Computed values

rutile titanium dioxide (#136), complex of an Al atom occupying a Ti lattice site and a F atom occupying an O lattice site (AlTi–FO), charge -1, spin 1/2, about C1 symmetry, nucleus: Ti with 6 O at 1.88 to 2.06 Å, 2.89 Å from the atom with the most spin by HSE06 hybrid DFT (remark: hardly checked against measurements for such a metal; much of the isotropic part may be the PAW potential's error; the orbital term is left out, and may be large) -> ⁴⁷Ti hyperfine matrix eigenvalue with the smallest absolute value 0.64 MHz, principal value of A(⁴⁷Ti) with the second-largest magnitude -1.18 MHz, principal value of A(⁴⁷Ti) with the largest magnitude 2.45 MHz, a_iso^core(⁴⁷Ti) 4.10 MHz
MgO (magnesium oxide), complex of a Li atom occupying a Mg lattice site and a Ti atom occupying a Mg lattice site (LiMg–TiMg), charge 0, spin 1/2, about Cs symmetry, nucleus: Ti with 6 O at 1.97 to 2.13 Å, part of the defect and with the most spin by HSE06 hybrid DFT (remark: transition-metal guests' couplings missed their lab check; much of the isotropic part may be the PAW potential's error; the orbital term is left out, and may be large) -> ⁴⁷Ti hyperfine matrix eigenvalue with the smallest absolute value 26.4 MHz, principal value of A(⁴⁷Ti) with the second-largest magnitude 26.4 MHz, principal value of A(⁴⁷Ti) with the largest magnitude 79.2 MHz, a_iso^core(⁴⁷Ti) 60.0 MHz
m-zirconia, complex of a Ti atom occupying a Zr lattice site and an Y atom occupying a Zr lattice site (TiZr–YZr), charge 0, spin 1/2, about C1 symmetry, nucleus: Ti with 6 O at 1.85 to 2.14 Å, part of the defect, 2.85 Å from the atom with the most spin by HSE06 hybrid DFT (remark: transition-metal guests' couplings missed their lab check; a lower, rearranged state exists) -> ⁴⁷Ti hyperfine matrix eigenvalue with the smallest absolute value 0.98 MHz, principal value of A(⁴⁷Ti) with the second-largest magnitude 1.06 MHz, principal value of A(⁴⁷Ti) with the largest magnitude 1.22 MHz, a_iso^core(⁴⁷Ti) -0.98 MHz